First-principles data

compound, symmetry, system, functional, remark, result
TaAgZnIn, P4mm, -, LDA, -, density of states within about 0.2 eV of the Fermi level 0.298 states/eV per atom; mean Fermi velocity 5.811 10⁵ m/s
trigonal SnCdPbS₃, "P3m1, #156", +0.75% biaxial strain in the (0001) plane, HSE06, -, "computed smallest direct gap 0.918 eV; energy relative to the unstrained cell 0.806 meV/atom; mean in-plane stress, positive in tension 0.726 GPa"
HgZn4S3Te2, Imm2, -, HSE06, -, computed band gap 1.16 eV
tetragonal Al₂S₂Te, "I4₁md, #109", -, r2SCAN0, -, computed smallest direct gap 4.666 eV
RbTlGe2Cl6, R3, -, r²SCAN, doubtful: it relaxed to a cell whose proportions differ from the given one's by over 8%, mean electron effective mass 0.98 electron masses
HfPtCuSi2, I-4m2, -, AM05, -, density of states within about 0.2 eV of the Fermi level 0.244 states/eV per atom
B4 MgSe, -, -, PET-OMAD-S (machine-learned potential), without LO-TO splitting, highest zone-center phonon frequency 284 cm⁻¹
orthorhombic Ge₂ZrTiO₈, "Imm2, #44", on the lattice of Hf2ZrTiO8, HSE06, -, mean distance to the nearest neighbour 1.968 Å; mean distance from the Ge site to its 6 nearest neighbours 2.005 Å
monoclinic Au₂NiFeLa₃, "Cm, #8", -, PBEsol, not the ground state, mean distance from Ni to its 2 nearest neighbours 2.264 Å; mean distance from Fe to its 2 nearest neighbours 2.264 Å
LaBr2, R3m, +1.2% biaxial strain in the (0001) plane, LDA, -, mean Fermi velocity 1.031 10⁵ m/s
monoclinic Ge₄SSe₂Te, "P2/m, #10", -, SevenNet-0 (machine-learned potential), -, lowest optical phonon at the zone centre (negative if imaginary) -136.7 cm⁻¹
rhombohedral Ca₄TeSe₃, "R-3m, #166", on the lattice of Sr4TeSe3, r²SCAN, -, mean distance to the nearest neighbour 3.175 Å; mean distance from the Ca site to its 6 nearest neighbours 3.192 Å
SrYAgSe3, Cmcm, -, HSE12+SOC, -, volume 25.7 Å³ per atom
tetragonal InAg₂Pt, "I-4m2, #119", -, r²SCAN, -, volume 17.4 Å³ per atom
tetragonal V₂Ti, "I4/mmm, #139", -, PET-MAD-S 1.6 (machine-learned potential), -, volume 14.7 Å³ per atom
tetragonal Tl₂ZnSe₄, "I-42m, #121", -, PBEsol, -, lowest optical phonon at the zone centre (negative if imaginary) 45.22 cm⁻¹